Simulation summary

hybrid DFT (HSE06) gives CsLi2BS3 in No. 62 a calculated least direct gap of 4.25 eV.
hybrid DFT (HSE06) predicts that Na3LiHf2S6 in C2/m has a calculated least direct gap of 3.17 eV, a calculated band gap with spin-orbit coupling of 2.94 eV, a density of 4.29 g/cm³ and an energy above competing phases of 14 meV/atom.
hybrid DFT (HSE06) gives CaSbF5 in No. 9 a calculated least direct gap of 6.06 eV.
hybrid DFT (HSE06) predicts that zinc hypophosphite in No. 51 has a calculated least direct gap of 5.95 eV.
hybrid DFT (HSE06) gives ScGaO3 in No. 185 a calculated least direct gap of 5.11 eV and a calculated band gap with spin-orbit coupling of 4.99 eV.
HSEsol predicts that CuAu-ordered InGaP2 in P-4m2 has a calculated least direct gap of 1.81 eV, a calculated band gap with spin-orbit coupling of 1.77 eV, a density of 4.58 g/cm³ and an energy above competing phases of 26 meV/atom. As measured, Ga0.5In0.5P (alloy, F-43m) has a band gap of 1.98 eV and a band gap of 1.92 eV (298 K, totally disordered alloy, near 1:1 Ga:In).
hybrid DFT (HSE06) gives InAl2N3 in Cmc21 a calculated least direct gap of 3.51 eV and a calculated band gap with spin-orbit coupling of 3.51 eV.
hybrid DFT (HSE06) gives Cu2MgSiSe3S in No. 8 a calculated least direct gap of 2.22 eV, a calculated band gap with spin-orbit coupling of 2.19 eV, a density of 4.36 g/cm³ and an energy above competing phases of 7 meV/atom.
hybrid DFT (HSE06) predicts that Sr5Mn5O13 in No. 83 has a calculated least direct gap of 2.01 eV.
hybrid DFT (HSE06) gives CaHg2ZnTe4 in No. 82 a calculated least direct gap of 1.37 eV.
hybrid DFT (HSE06) gives Ge3SiO8 in P3221 a calculated least direct gap of 5.88 eV and a calculated band gap with spin-orbit coupling of 5.85 eV.
hybrid DFT (HSE06) gives Na2B2Se7 in C2/c a calculated least direct gap of 2.59 eV and a calculated band gap with spin-orbit coupling of 2.48 eV.